* gaseous W(NH2)3, name: triamidotungsten: binary-encounter-Bethe (BEB) theory on Hartree-Fock orbitals with an ωB97M-V threshold (remark: not checked against measurements; Hartree-Fock's electronic state may differ from DFT's) total ionisation cross section σ_ion for 50 eV electrons 12.9 Å², total ionisation cross section σ_ion for 70 eV electrons 13.5 Å², total ionisation cross section σ_ion for 100 eV electrons 13.2 Å², total ionisation cross section σ_ion for 200 eV electrons 10.5 Å², total ionisation cross section σ_ion for 500 eV electrons 6.23 Å², total ionisation cross section σ_ion for 1000 eV electrons 3.79 Å²
* gaseous Ta(NtBu)H, name: (tert-butylimido)hydridotantalum: binary-encounter-Bethe (BEB) theory on Hartree-Fock orbitals with an ωB97M-V threshold (remark: not checked against measurements; Hartree-Fock's electronic state may differ from DFT's; a ground state's spin is unsure; spin-contaminated; lacks the spin-orbit correction) total ionisation cross section σ_ion for 50 eV electrons 18.4 Å², total ionisation cross section σ_ion for 70 eV electrons 19.1 Å², total ionisation cross section σ_ion for 100 eV electrons 18.3 Å², total ionisation cross section σ_ion for 200 eV electrons 14.2 Å², total ionisation cross section σ_ion for 500 eV electrons 8.26 Å², total ionisation cross section σ_ion for 1000 eV electrons 4.99 Å²
* gaseous MnCl(CO)2, name: dicarbonylchloromanganese: binary-encounter-Bethe (BEB) theory on Hartree-Fock orbitals with an ωB97M-V threshold (remark: not checked against measurements; Hartree-Fock's electronic state may differ from DFT's) total ionisation cross section σ_ion for 50 eV electrons 10.0 Å², total ionisation cross section σ_ion for 70 eV electrons 10.9 Å², total ionisation cross section σ_ion for 100 eV electrons 11.0 Å², total ionisation cross section σ_ion for 200 eV electrons 9.35 Å², total ionisation cross section σ_ion for 500 eV electrons 5.85 Å², total ionisation cross section σ_ion for 1000 eV electrons 3.65 Å²
* gaseous SiH(NHtBu)2, name: bis(tert-butylamido)hydridosilicon: binary-encounter-Bethe (BEB) theory on Hartree-Fock orbitals with an ωB97M-V threshold (remark: not checked against measurements) total ionisation cross section σ_ion for 50 eV electrons 27.2 Å², total ionisation cross section σ_ion for 70 eV electrons 28.9 Å², total ionisation cross section σ_ion for 100 eV electrons 28.1 Å², total ionisation cross section σ_ion for 200 eV electrons 22.3 Å², total ionisation cross section σ_ion for 500 eV electrons 13.0 Å², total ionisation cross section σ_ion for 1000 eV electrons 7.86 Å²
* gaseous SnH2(py), name: dihydrido(pyridine)tin: binary-encounter-Bethe (BEB) theory on Hartree-Fock orbitals with an ωB97M-V threshold (remark: not checked against measurements) total ionisation cross section σ_ion for 50 eV electrons 16.7 Å², total ionisation cross section σ_ion for 70 eV electrons 17.1 Å², total ionisation cross section σ_ion for 100 eV electrons 16.2 Å², total ionisation cross section σ_ion for 200 eV electrons 12.5 Å², total ionisation cross section σ_ion for 500 eV electrons 7.18 Å², total ionisation cross section σ_ion for 1000 eV electrons 4.32 Å²
* gaseous Si(OH), name: hydroxosilicon: binary-encounter-Bethe (BEB) theory on Hartree-Fock orbitals with an ωB97M-V threshold (remark: not checked against measurements) total ionisation cross section σ_ion for 50 eV electrons 5.55 Å², total ionisation cross section σ_ion for 70 eV electrons 5.59 Å², total ionisation cross section σ_ion for 100 eV electrons 5.26 Å², total ionisation cross section σ_ion for 200 eV electrons 4.02 Å², total ionisation cross section σ_ion for 500 eV electrons 2.32 Å², total ionisation cross section σ_ion for 1000 eV electrons 1.39 Å²
* gaseous SiH2(iBu), name: dihydrido(isobutyl)silicon: binary-encounter-Bethe (BEB) theory on Hartree-Fock orbitals with an ωB97M-V threshold (remark: not checked against measurements) total ionisation cross section σ_ion for 50 eV electrons 14.2 Å², total ionisation cross section σ_ion for 70 eV electrons 14.8 Å², total ionisation cross section σ_ion for 100 eV electrons 14.2 Å², total ionisation cross section σ_ion for 200 eV electrons 11.0 Å², total ionisation cross section σ_ion for 500 eV electrons 6.29 Å², total ionisation cross section σ_ion for 1000 eV electrons 3.78 Å²
* gaseous AlH(iBu), name: hydrido(isobutyl)aluminium: binary-encounter-Bethe (BEB) theory on Hartree-Fock orbitals with an ωB97M-V threshold (remark: not checked against measurements) total ionisation cross section σ_ion for 50 eV electrons 14.3 Å², total ionisation cross section σ_ion for 70 eV electrons 14.7 Å², total ionisation cross section σ_ion for 100 eV electrons 14.0 Å², total ionisation cross section σ_ion for 200 eV electrons 10.7 Å², total ionisation cross section σ_ion for 500 eV electrons 6.12 Å², total ionisation cross section σ_ion for 1000 eV electrons 3.67 Å²
* gaseous Si(vinyl), name: vinylsilicon: binary-encounter-Bethe (BEB) theory on Hartree-Fock orbitals with an ωB97M-V threshold (remark: not checked against measurements) total ionisation cross section σ_ion for 50 eV electrons 8.89 Å², total ionisation cross section σ_ion for 70 eV electrons 8.91 Å², total ionisation cross section σ_ion for 100 eV electrons 8.29 Å², total ionisation cross section σ_ion for 200 eV electrons 6.20 Å², total ionisation cross section σ_ion for 500 eV electrons 3.48 Å², total ionisation cross section σ_ion for 1000 eV electrons 2.07 Å²
* gaseous PtMe(cod), name: (1,5-cyclooctadiene)(methyl)platinum: binary-encounter-Bethe (BEB) theory on Hartree-Fock orbitals with an ωB97M-V threshold (remark: not checked against measurements; Hartree-Fock's electronic state may differ from DFT's) total ionisation cross section σ_ion for 50 eV electrons 26.8 Å², total ionisation cross section σ_ion for 70 eV electrons 28.4 Å², total ionisation cross section σ_ion for 100 eV electrons 27.7 Å², total ionisation cross section σ_ion for 200 eV electrons 22.0 Å², total ionisation cross section σ_ion for 500 eV electrons 13.0 Å², total ionisation cross section σ_ion for 1000 eV electrons 7.87 Å²
* gaseous AlI2, name: aluminium diiodide: binary-encounter-Bethe (BEB) theory on Hartree-Fock orbitals with an ωB97M-V threshold (remark: not checked against measurements) total ionisation cross section σ_ion for 50 eV electrons 13.9 Å², total ionisation cross section σ_ion for 70 eV electrons 13.4 Å², total ionisation cross section σ_ion for 100 eV electrons 12.1 Å², total ionisation cross section σ_ion for 200 eV electrons 8.58 Å², total ionisation cross section σ_ion for 500 eV electrons 4.63 Å², total ionisation cross section σ_ion for 1000 eV electrons 2.71 Å²
* gaseous Ru(CO)3(NMe3), name: tricarbonyl(trimethylamine)ruthenium: binary-encounter-Bethe (BEB) theory on Hartree-Fock orbitals with an ωB97M-V threshold (remark: not checked against measurements; Hartree-Fock's electronic state may differ from DFT's) total ionisation cross section σ_ion for 50 eV electrons 21.1 Å², total ionisation cross section σ_ion for 70 eV electrons 23.1 Å², total ionisation cross section σ_ion for 100 eV electrons 23.2 Å², total ionisation cross section σ_ion for 200 eV electrons 19.3 Å², total ionisation cross section σ_ion for 500 eV electrons 11.8 Å², total ionisation cross section σ_ion for 1000 eV electrons 7.26 Å²